DFT results

Compound; System; Functional; Remark; Result
amorphous SiO2 with 4.1 OH per nm²; reaction O-H* + GaCl3 → O-GaCl2* + HCl, 1.45 nm² cell; r2SCAN+rVV10; "one patch of a glass that a learned potential made; the reference surface relaxed to a lower form; the slab has a lower form"; "QTAIM charge of the reacting Ga atom at the transition state 1.79 e; QTAIM charge of the reacting Cl atom at the transition state -0.48 e"
OH-functionalized amorphous InGaZnO4 (6.9 groups/nm²); "reaction O-GaCl2* + H2O → O-GaCl(OH)* + HCl (co-reactant's ligand exchange; following O-H* + GaCl3 → O-GaCl2* + HCl; the grafted Ga is bonded to one O and one OH of the surface), simulation box cross-sectional area: 1.16 nm2"; r2SCAN+rVV10; "one patch of a glass that a learned potential made; charges from the smooth valence density"; "net charge on the reacting Ga atom from Bader analysis of the transition state 1.84 e; net charge on the reacting Cl atom from Bader analysis of the transition state -0.60 e; net charge on the reacting O atom from Bader analysis of the transition state -1.23 e; net charge on the reacting H atom from Bader analysis of the transition state 0.50 e"
otherwise unpassivated Al0.5Ga0.5N(10-10) surface; reaction H* + H* → H2(g) (recombinative desorption) at two bonded surface atoms (Ga-H and N-H), slab model with a 1.27 nm² lateral cell; r2SCAN+rVV10; one random arrangement of the alloy; "qB(reacting Ga, TS) 1.64 e; qB(reacting N, TS) -2.08 e"
bare β-Ga2O3(010); ligand transfer O* + NbF5 → O-NbF4* + F*, which hands F to a top Ga atom (originally bonded to 3 O), 1.37 nm² cell; r2SCAN+rVV10; "the saddle may be that of another motion; the surface is metastable, as it has a lower form"; "Bader atomic charge of the reacting gallium atom in the transition-state structure 2.00 e; Bader atomic charge of the reacting oxygen atom in the transition-state structure -1.24 e; Bader atomic charge of the reacting niobium atom in the transition-state structure 3.01 e; Bader atomic charge of the reacting fluorine atom in the transition-state structure -0.74 e"
GaAs(110), with one OH on each top Ga and one H on each top As; etch step *Ga + *OH + HF(g) → *Ga-F + H2O(g) (HF turning OH into H2O), periodic surface cell, 1.35 nm² in area; r2SCAN+rVV10; the surface is metastable, as it has a lower form; "Bader atomic charge of the reacting gallium atom in the transition-state structure 1.14 e; Bader atomic charge of the reacting oxygen atom in the transition-state structure -1.28 e; Bader atomic charge of the reacting fluorine atom in the transition-state structure -0.81 e; Bader atomic charge of the reacting hydrogen atom in the transition-state structure 0.68 e"
clean GaN(10-10) with one Sc atom substituted at the nearest same-type surface site not bonded to the reaction site; "reaction NH3(g) → NH2* + H* (dissociative adsorption; NH2 goes to the Ga atom and H to the N atom) at two bonded surface atoms (bare Ga and bare N), slab model with a 1.32 nm² lateral cell"; r2SCAN+rVV10; -; "qB(reacting Ga, TS) 1.66 e; qB(reacting H, TS) 0.50 e"
otherwise clean GaN(10-10), with one Al atom in the nearest like top site that isn't bonded to the site; reaction CH3* + H* → CH4(g) (recombinative desorption) at two bonded surface atoms (Ga-CH3 and N-H), 1.32 nm² cell; r2SCAN+rVV10; -; "qB(reacting Ga, TS) 1.65 e; qB(reacting N, TS) -1.62 e; qB(reacting H, TS) 0.35 e; qB(reacting C, TS) -0.47 e"
otherwise clean Al0.25Ga0.75N(10-10); reaction CH3* + H* → CH4(g) (recombinative desorption) at two bonded surface atoms (Ga-CH3 and N-H), 1.29 nm² cell; r2SCAN+rVV10; one random arrangement of the alloy; "qB(reacting Ga, TS) 1.65 e; qB(reacting N, TS) -1.85 e; qB(reacting H, TS) 0.34 e; qB(reacting C, TS) -0.47 e"